Calculated properties

α-cristobalite SiO2(101) surface with 4.9 single silanol groups per nm², band of the bend of OH bonded to Hf and Si (mixed with the torsion of OH bonded to B; the lower in wavenumber of 2 such; one mode per cell) at the reacting site after the step B-O-H* + Hf(NMe2)4 → B-O-Hf(NMe2)3* + HNMe2 (earlier: BCl3 binds at O-H and loses Cl as HCl, then H2O replaces the grafted group's Cl with OH, releasing HCl (twice)), 1.6 nm² cell | r2SCAN+rVV10 (remark: such values missed their lab check in r2SCAN+rVV10; the product may have lower forms; less sure, as it couples to atoms that were held) | wave number (harmonic) 519 cm-1